DFT results

Formula & System & Theory & Remark & (+1/0) donor level below the conduction band [eV] & (0/-1) acceptor level below the conduction band [eV] & (+1/0) donor level above the valence band [eV] & (0/-1) acceptor level above the valence band [eV] \\
\hline
N on O's site in amorphous InGaZnO4 of low density (5.24 g/cm³) & at an O site originally bonded to Ga at 1.86 Å, Ga at 1.88 Å, Zn at 2.04 Å & DFT-HSE06 & a learned potential made the glass; not checked against measurements, and a related check on crystals missed; a single hole may be bound too weakly; one site in one model & 1.32 & 0.69 & 1.35 & 1.97 \\